Computed values

formula & symmetry & system & theory & longest N bond length in the first coordination shell [angstrom] & average transverse strain [%] \\
\hline
ScInN2 & Pmn2_1 & under uniaxial strain of +2.4% in the [001] direction & r2SCAN & 2.181 & -0.968 \\